First-principles data

NiMn2V3P6O24 [R3, #146] by r2SCAN+U -> number of electrons in occupied 3d states per Ni atom 8.2, mean energy of the filled nickel 3d states measured from the valence band edge -2.11 eV, number of electrons in occupied 3d states per Mn atom 5.1, mean energy of the filled manganese 3d states measured from the valence band edge -2.30 eV, number of electrons in occupied 3d states per V atom 2.9, mean energy of the filled vanadium 3d states measured from the valence band edge -3.64 eV
C11H18Cl2N4OPdS [P-1, #2] by r2SCAN+rVV10 -> number of electrons in occupied 3p states per Cl atom 5.6, mean energy of the filled chlorine 3p states measured from the valence band edge -1.63 eV